DFT results

Task: estimate the PET-OMat-S (machine-learned potential) result for cubic Ti3NiSi8 [No. 221].
Answer: incompressibility 103 GPa

Task: estimate the PBEsol result for tetragonal BeTe3 [No. 113] (remark: doubtful: the cell is unstable against strain in DFT).
Answer: incompressibility 30 GPa

Q: What does PBE give for orthorhombic SnSiO4 [No. 20]?
A: The incompressibility is 13 GPa.

Q: What does MACE-MPA-0 (machine-learned potential) give for rhombohedral Cs5AuSb2 [No. 166]?
A: The incompressibility is 15 GPa.